aqueous conversion of [CeO(C2H5NO2)(H2O)5]²⁺ (pentagonal bipyramidal, singlet, ligand bound by 1 carboxyl O, protonated at amine N) to [Ce(C2H5NO2)(OH)2(H2O)4]²⁺ (dodecahedral, singlet, ligand bound by 2 carboxyl O, protonated at amine N), balanced by liquid water; ligand, in any protonation state: glycinate / r2SCAN-D4/SMD//B3LYP-D4 with no outer waters (remark: not checked against measurements) / Gibbs energy change under standard-state conditions at 25 °C: -12.8 kJ/mol
a-SiO2 with 4.1 surface OH sites per nm², band of the C-C stretch of CH3 bonded to C (mixed with the C-C stretch of CH2 bonded to C and Si; one mode per cell) at the reacting site after the step O-H* + Si(nPr)Cl3 → O-Si(nPr)Cl2* + HCl, slab model with a cell area of 1.5 nm² / rev-vdW-DF2 (remark: one small patch, and a learned potential made the glass; the product may have lower forms) / avg. bond length (stretching bonds): 1.528 Å
Mo3Si (space group Pm-3n), Cr migration by the vacancy mechanism, on Mo's site, paired with a vacancy of Mo, rich limits set by the pure elements or spontaneous vacancies, ignoring other compounds / r²SCAN (remark: this method missed its lab check; diffusion in real samples may be far faster) / Q with thermal equilibrium vacancies (Mo-rich limit): 4.87 eV / Q with thermal equilibrium vacancies (Si-rich limit): 4.43 eV
wurtzite GaN (space group P63mc), B on Ga's site next to Mn on Ga's site, charge 0, C1 symmetry, local vibrational mode: the 2nd highest of 9 / r²SCAN (remark: may lie within the host's longitudinal optical band) / harmonic vibrational frequency: 755 cm-1 / harmonic LVM frequency for ¹⁰B instead of ¹¹B at the defect B site: 769 cm-1
polar Pca2₁ ZrO2 containing Pr on 12.5% of cation sites together with compensating O-site vacancies on 3.12% of O sites, no applied stress, one SQS realization with cell contents Zr28Pr4O62 / HSE (remark: not checked against measurements; the polar phase is strongly distorted) / lattice parameter a: 5.269 Å / b lattice parameter: 5.129 Å / c-axis lattice parameter: 5.179 Å
N_O near the SiO2/Si3N4 interface, at a depth of 0.3 Å in amorphous SiO2 from interface 2, 2-fold coordinated by Si / HSE (remark: one site in one model; this method missed its lab check) / isotropic 14N hyperfine splitting constant of the atom bearing the most spin density, in the 0 charge state: 21.0 MHz
p(2×2) asymmetric-dimer phase of clean Si0.5Ge0.5(100), surface Ge atom (bonded to Si and 3 Ge, and to W of the adsorbate; 1.7 Å below the adsorbate-free surface's top heavy atom) beside reacted WF6 (split into F5W (on Ge and Si) and F (on Si)), 0.82 nm⁻² coverage / PBEsol ΔSCF on r2SCAN+rVV10 geometries (remark: its lab check passed, but had no case like this; one random arrangement of the alloy; a 3p hole stands in for the 3d one; other products may be lower; less sure, as electrons probably drifted into a level that the hole pulls down) / Ge 3d5/2 binding energy (referenced to the vacuum level of the adsorbate-free surface, calibrated to one measured line): 34.05 eV / Ge 3d5/2 relative binding energy (substrate line set to zero): 0.12 eV
a-In–Ga–Zn–O with cation ratio In:Ga:Zn = 3:1:1, In atom (bonded to 6 O at 2.05 to 2.38 Å), quenched structure 8, no defects / HSE06 on r2SCAN geometries (remark: such values missed their lab check, which had only other elements; a learned potential made the glass) / C_Q (e²qQ/h) of ¹¹⁵In: 193 MHz